Simulation summary

At the LAK on r2SCAN geometries level, an O atom (bonded to 2 In and 1 Zn at 1.95 to 2.08 Å) in amorphous InGaZnO4 (defect-free, quenched sample 7) (remark: such values missed their lab check; a learned potential made the glass) shows a C_Q(¹⁷O) of 4.35 MHz.